formula & case & method & remark & result \\
\hline
bare GaAs(110) + 1.5 Cl/nm² & recoil ejection of AsCl from the surface, AsCl recoiling as a unit along the outward normal, bound to the surface by 3 As–Ga bonds, its As initially 1.99 Å below the uppermost atom, 1.35 nm² supercell at 0 K & r2SCAN & not checked against measurements & energy cost of removing a neutral AsCl group with both fragment and surface held rigid 4.62 eV \\
amorphous HfO2 after 7.5 per nm² O-to-2 Cl replacements on the bare surface & recoil ejection of HfCl3 from the surface, HfCl3 recoiling as a unit along the outward normal, bound to the surface by 3 Hf–Cl bonds, its Hf initially 1.39 Å below the uppermost atom, 1.19 nm² supercell at 0 K & RPBE on r²SCAN geometries & not checked against measurements; a learned potential made the glass & energy cost of removing a neutral HfCl3 group with both fragment and surface held rigid 5.25 eV \\
initially bare Al(110), then modified (added F: 8.9 per nm²) & recoil ejection of F from the surface, kick along the outward normal to the F atom, which has 1 F-Al bond to the surface and is outermost, 0.90 nm² cell at 0 K & r²SCAN+rVV10 on r²SCAN geometries & the same calculation in r2SCAN missed its lab check on differences between elements' cohesive energies & vertical dissociation energy for removing a neutral fluorine atom at fixed geometry 7.14 eV \\
Si(100)-(2×1), with one Cl on each dimer atom & recoil ejection of Si from the surface, kick along the outward normal to the Si atom, which has 4 Si-Si bonds to the surface and lies 3.15 Å below the highest atom, 1.18 nm² cell at 0 K & RPBE on r²SCAN geometries & the same calculation in r2SCAN missed its lab check on differences between elements' cohesive energies & vertical dissociation energy for removing a neutral silicon atom at fixed geometry 8.11 eV \\
rearranged amorphous InGaZnO4 with OH, then modified by replacing OH with Br (6.9 per nm²) & recoil ejection of InBr from the surface, kick along the outward surface normal applied to InBr as a unit, 3 In-O and 2 In-Br surface bonds, In 1.83 Å beneath the topmost atom, 1.16 nm² supercell, T = 0 K & r²SCAN+rVV10 on r²SCAN geometries & not checked against measurements; a learned potential made the glass & energy cost of removing a neutral InBr group with both fragment and surface held rigid 7.03 eV \\
a-SiO2 with free OH (reconstructed) + 2.8 HCl nm⁻² & recoil ejection of H2O from the surface, H2O kicked as a whole along the outward surface normal, no covalent bonds to the surface, O 0.83 Å below the highest atom, 1.45 nm² cell, 0 K & HSE06 on r²SCAN geometries & not checked against measurements; a learned potential made the glass & energy cost of removing a neutral H2O group with both fragment and surface held rigid 0.89 eV \\
MoS2 monolayer after addition of F at an areal density of 1.4 per square nanometre & recoil ejection of F from the surface, T = 0 K, cell area A = 1.40 nm², outward recoil ⊥ surface, outermost F bound to 1 surface S & RPBE on r²SCAN geometries & not checked against measurements & vertical dissociation energy for removing a neutral fluorine atom at fixed geometry 2.23 eV \\
Si0.5Ge0.5(100)-(2×1), with one H on each dimer atom, then modified (H replaced by Cl: 3.3 per nm²) & recoil ejection of SiCl from the surface, kick along the outward normal to the group SiCl as a whole, which has 3 Si-Ge bonds to the surface and whose Si lies 1.93 Å below the highest atom, 1.22 nm² cell at 0 K & HSE06 on r²SCAN geometries & not checked against measurements & energy cost of removing a neutral SiCl group with both fragment and surface held rigid 5.91 eV \\
adsorbate-free Co(0001) & recoil ejection of Co from the surface, Co in the outermost position with 9 Co–Co bonds to the surface, given a kick 25° off the outward normal in a randomly chosen open azimuth, supercell area 0.63 nm², 0 K & r2SCAN & this method missed its lab check on differences between elements' cohesive energies & vertical dissociation energy for removing a neutral cobalt atom at fixed geometry 5.96 eV \\
(10-10) surface of GaN with one F bonded to each surface Ga and one H bonded to each surface N & recoil ejection of F from the surface, T = 0 K, cell area A = 0.99 nm², outward recoil ⊥ surface, outermost F bound to 1 surface Ga & r²SCAN+rVV10 on r²SCAN geometries & not checked against measurements & vertical dissociation energy for removing a neutral fluorine atom at fixed geometry 5.78 eV \\
clean W(110) + 3.5 H/nm² & recoil ejection of WH from the surface, kick along the outward normal to the group WH as a whole with ligands that it shared with its neighbours, which has 10 W-W and 2 H-W bonds to the surface and whose W lies 1.06 Å below the highest atom, 0.85 nm² cell at 0 K & r²SCAN+rVV10 on r²SCAN geometries & the same calculation in r2SCAN missed its lab check on differences between elements' cohesive energies & energy cost of removing a neutral WH group with both fragment and surface held rigid 11.55 eV \\
restructured form of amorphous Al2O3 with OH & recoil ejection of H2O from the surface, outward momentum normal to the surface imparted to the entire H2O moiety, attached via 1 O–Al bond with its O lying 1.98 Å beneath the topmost atom, 1.11 nm² simulation cell, 0 K & r2SCAN & not checked against measurements; a learned potential made the glass & energy cost of removing a neutral H2O group with both fragment and surface held rigid 1.85 eV \\
fluorinated anatase TiO2(001), with 4.7 terminal F per nm² & recoil ejection of F from the surface, T = 0 K, cell area A = 1.28 nm², outward recoil ⊥ surface, outermost F bound to 1 surface Ti & PBEsol on r²SCAN geometries & not checked against measurements & vertical dissociation energy for removing a neutral fluorine atom at fixed geometry 6.11 eV \\
bare bixbyite Y2O3(111) & recoil ejection of O from the surface, O knocked outward at 0° to the surface normal, starting 1.36 Å below the highest atom, 4 O-Y bonds to the substrate, 1.94 nm² supercell at 0 K & PBEsol on r²SCAN geometries & not checked against measurements & vertical dissociation energy for removing a neutral oxygen atom at fixed geometry 9.77 eV \\
clean Mo(100) + 5.1 Cl/nm² & recoil ejection of MoCl from the surface, kick along the outward normal to the group MoCl as a whole with ligands that it shared with its neighbours, which has 9 Mo-Mo and 1 Cl-Mo bonds to the surface and whose Mo lies 2.12 Å below the highest atom, 0.79 nm² cell at 0 K & r²SCAN+rVV10 on r²SCAN geometries & the same calculation in r2SCAN missed its lab check on differences between elements' cohesive energies & energy cost of removing a neutral MoCl group with both fragment and surface held rigid 8.05 eV \\
bare TiN(100) + 16.8 H/nm² & recoil ejection of NH3 from the surface, outward momentum normal to the surface imparted to the entire NH3 moiety, attached via 1 N–Ti bond with its N lying 0.49 Å beneath the topmost atom, 0.71 nm² simulation cell, 0 K & PBEsol on r²SCAN geometries & not checked against measurements & energy cost of removing a neutral NH3 group with both fragment and surface held rigid 1.57 eV \\
clean Cu(111) + 13.7 O/nm² & recoil ejection of O from the surface, outermost O atom with 3 O-Cu bonds to the surface, recoil along the outward surface normal, 0.66 nm² cell, 0 K & r2SCAN & this method missed its lab check on differences between elements' cohesive energies & vertical dissociation energy for removing a neutral oxygen atom at fixed geometry 6.58 eV \\
restructured variant of non-crystalline Si3N4 carrying both NH and F & recoil ejection of Si from the surface, Si knocked outward at 0° to the surface normal, starting 1.73 Å below the highest atom, 4 Si-N bonds to the substrate, 1.16 nm² supercell at 0 K & RPBE on r²SCAN geometries & not checked against measurements; a learned potential made the glass & vertical dissociation energy for removing a neutral silicon atom at fixed geometry 13.86 eV \\
(10-10) surface of AlN with one F bonded to each surface Al and one H bonded to each surface N & recoil ejection of Al from the surface, Al knocked outward at 0° to the surface normal, starting 2.45 Å below the highest atom, 4 Al-N bonds to the substrate, 0.93 nm² supercell at 0 K & HSE06 on r²SCAN geometries & not checked against measurements & vertical dissociation energy for removing a neutral aluminum atom at fixed geometry 14.09 eV \\
bare β-Mo2N(001) & recoil ejection of N from the surface, outermost N atom with 5 N-Mo bonds to the surface, recoil along the outward surface normal, 1.44 nm² cell, 0 K & PBEsol on r²SCAN geometries & not checked against measurements & vertical dissociation energy for removing a neutral nitrogen atom at fixed geometry 9.17 eV \\
pristine Ge(100) in the p(2×2) buckled-dimer reconstruction after an uptake of 7.8 F atoms nm⁻² & recoil ejection of F from the surface, T = 0 K, cell area A = 1.28 nm², outward recoil ⊥ surface, outermost F bound to 1 surface Ge & r2SCAN & this method missed its lab check on differences between elements' cohesive energies & vertical dissociation energy for removing a neutral fluorine atom at fixed geometry 4.97 eV \\
adsorbate-free In0.5Ga0.5As(110) & recoil ejection of Ga from the surface, kicked atom Ga (3 Ga-As bonds to the surface, height 0.84 Å below the highest atom), launched at 50° to the outward surface normal, azimuth random among open directions, cell area 1.46 nm², 0 K & PBEsol on r²SCAN geometries & not checked against measurements & vertical dissociation energy for removing a neutral gallium atom at fixed geometry 6.08 eV \\